compound & symmetry & case & functional & remark & binding energy of the complex (positive if association is favoured) [eV] \\
\hline
Mo & Im-3m & H-H pair (interstitial H), 108-site supercell, 2.75 Å apart, sharing 1 host neighbour, each H beside 4 Mo & RPBE on rescaled r2SCAN geometries & not checked against measurements & 0.009 \\